Computed values

H interstitial close to the Si(001)/Si<sub>2</sub>N<sub>2</sub>O interface, 0.5 Å into the Si from interface 1, bonded to 1 Si at charge +1, bonded to 1 Si at charge -1 by r2SCAN meta-GGA (remark: one site in one model; shallow levels aren't counted; includes a wider rearrangement of the stack) → stable charge state q for E<sub>F</sub> = E<sub>V</sub> (Si) 1 e, stable charge state at the Si CBM -1 e
β-Ga2O3 in C2/m, Be on Ga's site next to Hf on Ga's site, charge +1, spin 1/2, on the Ga site with 4 O at a mean 1.84 Å and the Ga site with 6 O at a mean 2.00 Å, about C1 symmetry, nucleus: Ga with 4 O at 1.83 to 1.88 Å, 3.35 Å from the atom with the most spin by HSE06 hybrid DFT (remark: the isotropic part lacks core polarization) → isotropic hyperfine parameter a(⁶⁹Ga) -3.25 MHz, dipolar hyperfine coupling T(⁶⁹Ga) (A∥ = A<sub>iso</sub> + 2T) 0.41 MHz
4H-SiC, Cd<sub>Si</sub>, 4H polytype, charge 0, spin 1, on the hexagonal site of Si, about Cs symmetry, nucleus: Si with 4 C at 1.86 to 1.89 Å, 1.86 Å from the atom with the most spin by r2SCAN on HSE06 geometries → Voronoi spin population of the atom 0.007 electrons
SiH2I2 adsorbed on Ru/Si-terminated CsCl-type RuSi(110) precovered with 16.5 Ru per nm², slab cell with a surface area of 0.97 nm² by r2SCAN+rVV10//rev-vdW-DF2 (remark: the same calculation in rev-vdW-DF2 missed its lab check on clean surfaces; may include the slab's own magnetism; the program warned about an electronic state; an adsorbed state may be short-lived; it may split as it lands) → adsorption energy (negative values indicate binding) -1.96 eV
2H-MoS<sub>2</sub>, O<sub>S</sub>-Se<sub>S</sub> associate, 2H polytype, at the measured lattice, charge 0, atom: O with 3 Mo at 2.06 to 2.07 Å, part of the defect by r2SCAN meta-GGA → ground-state Bader charge of O -1.04 e
the reaction CH3CH2I* → CH2CH2I* + H* on Ru(0001) precovered with 11.8 F per nm², 1.02 nm² cell by r2SCAN+rVV10//rev-vdW-DF2 (remark: not checked against measurements) → reaction energy E<sub>rxn</sub>, non-interacting separate adsorbates 1.67 eV
H-terminated Si(100)-(2×1) (one H per dimer atom), etch step H(g) → H (on the site's neighbour Si), with the surface's Si-Si parted (the first reaction of H• near the Si-Si back bond of (*Si)2(*SiH)SiH; biaxially strained by +2%), A<sub>cell</sub> = 1.23 nm² by r2SCAN+rVV10 (remark: this method missed its lab check on barriers; another bond may react more easily; no saddle was found; semilocal DFT tends to lower or remove radicals' barriers) → E<sub>a</sub> from the start of the path 0.00 eV
monoclinic HfO<sub>2</sub> in P2<sub>1</sub>/c, No. 14, Al<sub>Hf</sub>-Ti<sub>Hf</sub> associate, charge 0, spin 1/2, about C1 symmetry, nucleus: Hf with 7 O at 2.02 to 2.26 Å, 2.26 Å from the atom with the most spin by r2SCAN on HSE06 geometries (remark: a lower, rearranged state exists) → Voronoi spin population of the atom -0.011 electrons
a-InGaZnO (In:Ga:Zn = 2:1:3), O atom (bonded to 4 Zn; 2.51 Å from the defect) at interstitial H (charge +1; as a hydroxyl; nearest metals In at 2.5 Å, Zn at 2.6 Å, In at 2.6 Å, Zn at 2.7 Å and Zn at 2.8 Å) by HSE06 on r2SCAN geometries (remark: such values missed their lab check; a learned potential made the glass) → oxygen-17 quadrupolar coupling C_Q -2.28 MHz
alpha-quartz SiO2 in P3221, Ge on Si's site next to S on O's site, charge -1, spin 1/2, about C1 symmetry, nucleus: O with 1 Si at 1.59 Å and 1 Ge at 1.84 Å, 1.84 Å from the atom with the most spin by r2SCAN on HSE06 geometries (remark: a lower, rearranged state exists) → C<sub>Q</sub>(¹⁷O) -4.30 MHz, Voronoi spin population of the atom 0.154 electrons
CuInP<sub>2</sub>S<sub>6</sub>-type monolayer of AgGaP<sub>2</sub>S<sub>6</sub>, relaxed from a polar initial structure by r2SCAN+rVV10 (remark: not checked against measurements; it has no polar well) → VB edge position at K relative to E<sub>vac</sub> on the upper side -6.038 eV, CBM energy at the Γ point referenced to the top-surface vacuum level -4.331 eV
low-density a-InGaZnO<sub>4</sub> model with ρ = 5.24 g·cm⁻³, O atom (bonded to 1 In, 1 Ga and 2 Zn; 3.76 Å from the defect) at an O vacancy holding one H (charge -1; as H on metal; the missing O was bonded to 1 In, 1 Ga and 1 Zn; nearest metals Ga at 1.5 Å, Zn at 1.7 Å, In at 2.3 Å, Zn at 3.0 Å and Zn at 3.3 Å) by r2SCAN meta-GGA (remark: not checked against measurements; a learned potential made the glass; it may ionize in a larger cell; metals trap two of the electrons, and in HSE06 such forms are almost never as stable as charge +1; without the cell's charged background, about 0.2 eV higher per unit of positive charge; with the core hole its sign may differ) → initial-state chemical shift of the O 1s binding energy from its mean in the defect-free film -0.06 eV, initial-state O 1s core-level binding energy shift relative to the same atom in the defect-free structure -0.11 eV
mono-H-terminated Ge(111), one H per top-layer Ge, etch step (*Ge)GeF3 + H(g) → *Ge• + GeHF3(g) (H• breaking the last Ge-Ge back bond), 1.25 nm² slab cell by rev-vdW-DF2//r2SCAN+rVV10 (remark: not checked against measurements) → overall reaction energy, separated reactants to separated products -0.90 eV, ΔE<sub>rxn</sub> (separated reactants → adsorbed products, before desorption) -1.12 eV, product desorption energy 0.23 eV
Mo3 Si1 in Pm-3n, No. 223, N<sub>i</sub>, N absorbed from N<sub>2</sub> gas into its preferred site, coordinated to 1 Si and 2 Mo by PBEsol on rescaled r2SCAN geometries (remark: not checked against measurements) → dissolution energy neglecting zero-point vibrations 2.14 eV, energy of dissolution (r2SCAN ZPVE included) 2.18 eV
a free-standing (101) film of 6 cation layers cut from tetragonal (P42/nmc) Hf0.5Zr0.5O2, indexed on a 3.6 × 3.6 × 5.2 Å cell, Hf and Zr in alternate planes, with 2 H2O taken up on each face, doped with 1 Ti for Hf per 45 Å² cell, dopants in the second cation layer at the face with the higher vacuum level before doping by one-shot HSE06 on r2SCAN+rVV10 orbitals and geometries (remark: not checked against measurements) → energy of solution of rutile TiO<sub>2</sub> with formation of monoclinic HfO<sub>2</sub> 0.057 eV per Ti
elementary step SiH<sub>3</sub>CH<sub>3</sub>* → CH<sub>3</sub>* + SiH<sub>3</sub>* on the Si-terminated tetragonal MoSi<sub>2</sub>(112) slab bearing 16.9 F per nm², slab cell with a surface area of 1.24 nm² by RPBE//rev-vdW-DF2 (remark: not checked against measurements; the surface itself rearranges; the layer rearranges into a higher form than its reference, and a lower one may exist; the layer has a lower arrangement that the search missed; may include a further rebuilding of the surface) → reaction energy E<sub>rxn</sub>, non-interacting separate adsorbates 2.01 eV